Calculated properties

crystal, space group, system, method, remark, E_form [eV]
Ag3Ca3P2As, "P3, #143", "neutral P vacancy defect (next to 6 Ag and 3 Ca), 27-atom cell, from the pure elements", PET-MAD-S 1.6 (machine-learned potential), -, 2.27
MoCrAl, I4mm, "neutral Mo vacancy, 27-atom cell, from the pure elements", RPBE, doubtful: it includes the strain energy of another functional's geometry, 2.23
GeSi11, "P3m1, #156", "neutral Si vacancy defect (site 10 of 11), 36-atom cell, Si-rich", rVV10, doubtful: it includes the strain energy of another functional's geometry, 3.33
TiWTaN3, "P3, #143", "neutral Ti on the Ta site, 36-atom cell, from the pure elements", PBEsol, -, -0.90